DFT results

ordered Sn0.25Si0.75 (#115), sheared by +1.8% between the [100] and [001] axes
functional: DFT (PBEsol)
remark: doubtful: the gap is so narrow that the bands may be crossed or inverted
theoretical energy band gap: 0.08 eV

Ga2InN3 (#8), Cm-type order, 44% pairs of dissimilar atoms
functional: HSE06@PBE
theoretical energy band gap: 1.66 eV